Simulation summary

[r2SCAN] 4H-SiC, P-H pair (P_C–Hᵢ), 4H polytype, charge 0, on the C site with 4 Si at 1.89 Å, atom: P with 4 Si at 2.14 to 2.23 Å, part of the defect: ground-state q_Bader(P) = -2.01 e